When Rh2FeIn in Fm-3m (double counting: fixed, bands: r2scan, kelvin: 600) is calculated with r²SCAN+DMFT at 600 K with a fixed double counting, the magnetic-ion character at the poorer band edge in DMFT, set to 0 if gapless or if a wide band determines the gap is 0.00 % and the mean long-time local moment on iron in dynamical mean-field theory is 3.05 Bohr magnetons.
We ran DFT-r2SCAN on Mn4CoGa in P42/mmc and found that its total magnetic moment per atom is 0.00 μ_B/atom.
We ran r²SCAN+rVV10 on Co2NbMoS6 in P3m1 (remark: the magnetic order is undecided) and found that its total magnetic moment per atom is 0.10 μ_B/atom.
When Sr3HfO5 in P-1 is calculated with DFT-r2SCAN, the total magnetic moment per atom is 0.00 μ_B/atom.
When Ti2GaB2 in P-6m2 is calculated with DFT-r2SCAN, the B_0 is 169 GPa.
We ran DFT-r2SCAN on Mn2Pd in Cmcm and found that its density is 8.09 g/cm^3, its E_hull (compound itself excluded from the hull) is 3 meV/atom, its energy of cohesion is 3.88 eV atom⁻¹ and its DOS at the Fermi level is 0.47 per eV per atom.
We ran DFT-HSE06 on Y2FeMoO6 in P21/c and found that its computed smallest direct gap is 1.62 eV and its density is 5.96 g/cm^3.
We ran DFT-r2SCAN on CaW4O12 in Im-3m and found that its cell volume per atom is 13.2 Å³ per atom.